Simulation summary

Compound, Symmetry, Case, Functional, Remark, Energy relative to the R3m order with 25% unlike pairs [meV/atom]
InGaP2, R3m, R3m order with 12% unlike pairs, GFN1-xTB (tight binding), doubtful: it includes the strain energy of another functional's geometry, 24.35